Simulation summary

Crystal, Space group, Theory, "Computed direct gap Eg,dir [eV]"
Sn2PtS3Se3, Cm, DFT-HSE06, 1.874